{"formula": "beta-Si3N4", "sg": "P63/m", "case": "Al on Si's site next to Al on Si's site, charge -1, spin 1/2, about Cs symmetry, nucleus: Si with 4 N at 1.69 to 1.75 Å, 3.43 Å from the atom with the most spin, mean of 4 alike", "xc": "r2SCAN on HSE06 geometries", "net spin on the atom (in its Voronoi cell) [electrons]": 0.000}
{"formula": "AlH3(N(CH3)3) adsorbed on Al-terminated Ni2Al3(10-11)", "xc": "rev-vdW-DF2", "zero-point energy change on adsorption [eV]": 0.08, "net Bader charge on the adsorbate [e]": -0.78, "work function change on adsorption (one adsorbate per 1.21 nm²) [eV]": -1.24, "highest harmonic wavenumber of the adsorbate [cm-1]": 3045}
{"formula": "cubic ScN (scandium nitride)", "sg": "Fm3̄m, cubic", "case": "tensile loading in the [100] direction, uniaxial stress state", "xc": "PBEsol", "remark": "past the first instability in r2SCAN", "true tensile stress (at 5% tensile strain) [GPa]": 14.2, "true tensile stress (at 7.5% tensile strain) [GPa]": 18.4, "true tensile stress (at 10% tensile strain) [GPa]": 21.3, "true tensile stress (at 12.5% tensile strain) [GPa]": 23.2, "true tensile stress (at 15% tensile strain) [GPa]": 24.2, "true tensile stress (at 17.5% tensile strain) [GPa]": 24.7}
{"formula": "amorphous indium-gallium oxide (1:2 In:Ga)", "case": "O atom (bonded to 3 Ga; 3.85 Å from the defect) at interstitial H (charge -1; as H on metal; nearest metals Ga at 1.7 Å, In at 2.1 Å, Ga at 2.5 Å, Ga at 3.1 Å and Ga at 3.4 Å)", "xc": "r2SCAN", "remark": "not checked against measurements; a learned potential made the glass; usually not the lowest form at this charge; without the cell's charged background, about 0.2 eV higher per unit of positive charge; with the core hole its sign may differ", "initial-state O 1s binding-energy shift (relative to its element's mean in the defect-free film) [eV]": 0.42, "initial-state O 1s binding-energy shift (relative to the same atom without the defect) [eV]": -0.01}